We ran Stillinger-Weber (force field) on ordered Cd0.2Zn0.8Se0.6Te0.4 in R3m and found that its lowest optical phonon at the zone centre (negative if imaginary) is 35.52 cm⁻¹.
When AgBTeSe in I212121 is calculated with r2SCAN (remark: doubtful), the hole mass (harmonic mean over directions) is 0.282 m_e.